Formula & Space group & Method & Lowest optical-branch frequency at the BZ center (negative for an imaginary mode) [cm^-1] \\
\hline
SrMg$_5$P$_4$ & P$\bar{3}$m1, #164 & PBEsol & 87.76 \\